Simulation summary

| Crystal | Space group | Method | Isotropic shear modulus μ (Hill approximation) [GPa] | E_VRH [GPa] | Poisson's ratio (Voigt–Reuss–Hill average) |
|---|---|---|---|---|---|
| S4 Sn1 Zr1 | P2/m, No. 10 | rVV10 | 19.28 | 49.23 | 0.277 |